Computed values

Zr4Ta4Se3S [I4mm] | rVV10 | frequency of the lowest Γ-point optical mode (negative values denote imaginary frequencies): 64.31 cm⁻¹
ZrTaV2Ge2 [P4mm] | DFT-PBEsol (remark: without LO-TO splitting) | highest Γ-point phonon frequency: 327 cm⁻¹